Calculations on PuLiRbS3 (No. 11) with r²SCAN+rVV10 shifted to the HSE06 gap yield a refractive index extrapolated to infinite wavelength of 2.28, an electronic dielectric constant of 5.20, a refractive index at a wavelength of 589 nm of 2.42, a long-wavelength birefringence of 0.349, a birefringence at 589 nm of 0.490 and a photon energy at which the direct absorption coefficient reaches 1 μm⁻¹ of 1.83 eV.